## Zr3Ti2Si3 (P63/mcm), (0001) surface
DFT-r2SCAN results
specific surface energy: 2.0 J m-2

## NiIrSi(210) slab (F-43m), treated as non-magnetic
DFT-r2SCAN results
specific surface energy: 2.2 J m-2